Computed values

H2O2* dissociation to OOH* + H* on PF3/Ir(111) with 2.9 PF3 species/nm², 1.03 nm² cell by r2SCAN+rVV10//rev-vdW-DF2 (remark: the same calculation in rev-vdW-DF2 missed its lab check on clean surfaces' barriers; a reactant or product has no intact minimum; further bonds break past the saddle) => activation barrier from the adsorbed reactant 0.67 eV, energy of the transition state less that on the clean surface, both relative to the gas 0.02 eV
reaction NiCp(NO)* → Ni(cyclo[CCHCHCHCH])(NO)* + H* on Ni/Si-terminated NiSi(111) precovered with 7.8 Ni per nm², 1.16 nm² cell by RPBE//rev-vdW-DF2 => activation barrier from the adsorbed reactant 0.88 eV, energy of the transition state relative to the gas-phase reactant -0.62 eV